Calculations on an O atom (bonded to 2 Ge at 1.74 to 1.75 Å with an angle of 142°; 5.0 Å into the amorphous GeO2 from the interface) in a stack of GeO2/Ge(001) (model 2) with r2SCAN ΔSCF on HSE06 geometries (remark: atoms' shifts narrowly missed their lab check; one small model of the interface) yield a core-level O 1s binding-energy shift (relative to the mean line inside the amorphous GeO2) of -0.11 eV.
Calculations on an interstitial Ag atom in β-Ga2O3 (C2/m) (atoms exchanged with reservoirs of the pure elements) with HSE06 (remark: a lower state may be missing; not checked against measurements) yield a formation energy with Fermi level in mid gap of 3.72 eV, a most stable charge with Fermi level in mid gap of 1 e, a formation energy with Fermi level at valence band top (charge +3) of -0.03 eV, a formation energy with Fermi level at valence band top (charge +2) of 0.61 eV and a formation energy with Fermi level at valence band top (charge +1) of 1.61 eV.
Calculations on the reaction O-BCl2* + H2O + H2O → O-BCl(OH)* + HCl + H2O (co-reactant's ligand exchange; following O-H* + BCl3 → O-BCl2* + HCl; the grafted B is bonded to one O of the surface) on α-cristobalite SiO2(101) with 4.9 single silanols per nm² (1.63 nm² cell) with transition-state theory on ωB97M-V//r2SCAN+rVV10 (remark: r2SCAN+rVV10 missed its lab check on barriers; the products lie above the transition state) yield a log10 of the rate constant of crossing the barrier in s⁻¹ (from the adsorbed state, 100 °C) of 8.9, a log10 of the rate constant of crossing the barrier in s⁻¹ (from the adsorbed state, 200 °C) of 9.7, a log10 of the rate constant of crossing the barrier in s⁻¹ (from the adsorbed state, 300 °C) of 10.3 and a log10 of the rate constant of crossing the barrier in s⁻¹ (from the adsorbed state, 400 °C) of 10.7.
With DD-RSH-CAM, we obtain for Sb on Cd's site in wurtzite CdSe (P63mc) (remark: spin-orbit coupling matters here, and is left out) a transition level above valence band (+2/+1) of 0.56 eV and a transition level below conduction band (+2/+1) of 1.54 eV.
Calculations on polar orthorhombic (Pca21) ZrO2 with Ce on 12.5% of the cation sites, with the dopants filling adjacent cation planes in turn, normal to the polar phase's c axis (stress-free, Zr28Ce4O64 cell, uniform polarization reversal with the polar and spacer layers swapping roles) with PBEsol (remark: not checked against measurements) yield a switching barrier of 14.8 meV per formula unit, an energy of the reversed state relative to the start, with the dopants left in place of 0.0 meV per formula unit and a spontaneous polarization (half the charge switched along c) of 47.1 μC/cm².
With LDA, we obtain for Sn-substituted rutile TiO2 (4 Sn_Ti per 8-f.u. cell) (one SQS realization, zero-stress geometry, s.g. Cm, axes in the parent rutile setting with a ≤ b) (remark: not checked against measurements) a lattice constant a of 4.647 Å, a lattice constant b of 4.647 Å, a lattice constant c of 3.057 Å, a volume per formula unit of 33.01 Å³ and a largest deviation of a cell angle from 90° of 0.2 degrees.
Calculations on gaseous Y(OMe)2⁺ (singlet, cation of: dimethoxoyttrium) with ωB97X-D3(BJ) yield a zero-point energy of 2.277 eV.
Calculations on O interstitial in low-density amorphous InGaZnO4 (5.53 g/cm³) (avg. over sites) with HISS (remark: a learned potential made the glass; not checked against measurements, and a related check on crystals missed) yield a transition level below conduction band (0/-2) of 1.51 eV and a transition level above valence band (0/-2) of 1.90 eV.